{"compound": "CrWN2", "space_group": "R3m", "system": "parallel spin configuration", "method": "PBEsol", "lattice parameter a [Å]": 2.849, "cell length c [Å]": 15.73, "density ρ [g/cc]": 11.89, "average nearest-neighbor distance ⟨dNN⟩ [Å]": 2.085}